- MoNi2Pt2 (C2/m): r²SCAN net spin moment 0.00 μ_B/atom
- cubic Cs4AcPa3O12 (Im-3m): r²SCAN plasma frequency ωp 1.72 eV, Fermi velocity vF (rms) 2.25 ×10⁵ m/s, ρ·λ 41.0 ×10⁻¹⁶ Ω m², transport spin polarisation -36 %
- trigonal FrFeMo2O8 (P-3): r2SCAN+U shifted to the HSE06 gap direct absorption onset at α = 1 μm⁻¹ 4.09 eV, theoretical onset–gap separation (E_onset − E_gap) 0.15 eV, direct absorption onset at α = 10 μm⁻¹ 4.44 eV, direct absorption coefficient at 589 nm 0.00 per μm, ideal solar cell efficiency for a 0.5 μm thick absorber with direct absorption only 0.0 %
- tetragonal ordered Hf0.5Zr0.5SiO4 (I-4m2): r²SCAN G 110 GPa, Young's modulus E 286 GPa, negative ratio of transverse to axial strain 0.29, theoretical density 5.78 g/cm3, bulk modulus of elasticity 229 GPa, universal anisotropic index 1.0